DFT results

C4HF3N2O (P21/c) / r2SCAN+rVV10 / per-atom electron population of the occupied N(2p) states 3.4 / nitrogen 2p band centre (filled states only, valence band top at zero) -5.12 eV / per-atom electron population of the occupied F(2p) states 5.1 / fluorine 2p band centre (filled states only, valence band top at zero) -6.25 eV
tetragonal Ba₂Pd₄GeBi₃ (P-4m2, #115) / r2SCAN+rVV10 / per-atom electron population of the occupied Ge(4p) states 2.9 / occupied Ge 4p band center relative to the Fermi level -2.52 eV / per-atom electron population of the occupied Bi(6s) states 1.7 / occupied Bi 6s band center relative to the Fermi level -11.19 eV / per-atom electron population of the occupied Bi(6p) states 3.7 / occupied Bi 6p band center relative to the Fermi level -2.89 eV
orthorhombic NbAg₃Cl₈ (C222, #21) / r2SCAN+rVV10 / per-atom electron population of the occupied Ag(4d) states 9.9 / silver 4d band centre (filled states only, valence band top at zero) -2.22 eV / per-atom electron population of the occupied Nb(4d) states 3.5 / per-atom electron population of the occupied Cl(3p) states 5.4 / chlorine 3p band centre (filled states only, valence band top at zero) -2.93 eV
tetragonal Co₂LaGeB (I4mm, #107) / DFT-r2SCAN / per-atom electron population of the occupied La(5d) states 2.2 / occupied La 5d band center relative to the Fermi level -2.82 eV / per-atom electron population of the occupied La(4f) states 0.2 / occupied La 4f band center relative to the Fermi level -1.90 eV / per-atom electron population of the occupied Co(3d) states 7.9 / occupied Co 3d band center relative to the Fermi level -2.05 eV